Computed values

| Crystal | Case | Method | Mean Ti-N bond length [Å] | Mean Ti-C bond length [Å] | Shortest intermolecular N-H contact [Å] | Shortest intermolecular H-H contact [Å] | Shortest intermolecular C-H contact [Å] | Shortest intermolecular Ti-C contact [Å] |
|---|---|---|---|---|---|---|---|---|
| solid Ti(C5Me5)(C3H3N2)3 (C3H3N2 has SMILES c1cn[n-]c1) | crystalline molecular solid, C2/c symmetry, primitive-cell Z = 4 | rev-vdW-DF2 | 2.077 | 2.382 | 2.35 | 2.10 | 2.70 | 3.90 |